DFT results

An isolated sheet of Ge₄SSeTe₂ (strained +2% along both in-plane axes) was studied in HSE06@PBE, where its computed band gap equals 0.98 eV. YAlO3 in R-3c was studied in DFT-PBE, where its computed band gap equals 5.08 eV. Within DFT-r2SCAN, Li₅CrSi₂O₈ in C2 is found to have a net spin moment of 0.19 μB/atom. Li₂TaNbO₆ in R3 (at p = 10 GPa) was studied in revPBE, where its hole conductivity effective mass (directional harmonic mean) equals 1.678 m_0. Within SevenNet-l3i5+D3(BJ) (machine-learned potential), W2SeTe3 in P3m1 (-2.4% biaxial strain in the (0001) plane) is found to have a strain energy per atom of 14.06 meV atom⁻¹ and a mean in-plane stress σ∥ (positive = tensile) of -4.133 GPa. Within SCAN, an isolated sheet of ReSSe is found to have an average DOS within approximately ±0.2 eV of the Fermi level of 0.870 states/eV per atom. Y₂C₂N₄O in C2/c was studied in DFT-PBE (remark: doubtful), where its effective mass of electrons equals 1.77 m_0. Within DFT-PBE, Fe2CoNi in P2/m is found to have an atomic volume of 11.4 Å3/atom. Within DFT-PBE, Pb₃ZrTi₂O₉ in P4mm (+3% strain along [110], no Poisson relaxation) is found to have an effective mass of electrons of 0.97 m_0. SnGeSeTe in Pm (+1.8% shear strain between [100] and [010]) was studied in GW (G0W0 from PBEsol), where its computed band gap equals 0.69 eV. thorium monosilicide in P6₃/mmc (relaxed from the NiAs structure type) was studied in MACE-MPA-0 (machine-learned potential), where its energy per atom referenced to the Pnma structure equals 383.2 meV atom⁻¹. hafnium orthosilicate in Cmmm was studied in HSE06@PBE, where its computed Eg^dir equals 3.706 eV.